DFT results

2H-WTe2 (space group P63/mmc), Zr substituting for W, 1 in 8 by TASK -> calculated energy gap between occupied and unoccupied states 0.025 eV
velikite (Cu2HgSnS4) by rMS-RPBEl -> calculated energy gap between occupied and unoccupied states 0.000 eV